Simulation summary

With DFT-r2SCAN, we obtain for Bi at an Ta site in a-Ta4N (mean value over the sites sampled) (remark: not checked against measurements; a learned potential made the glass; other atoms move most in some hops; some hops differ from the host atom's; only 2 sites gave a value; sites were chosen for an easy hop of the host's atom) a vacancy-mechanism activation energy referenced to Ta self-diffusion, ΔE_m − E_b with E_b positive for attraction of -0.58 eV.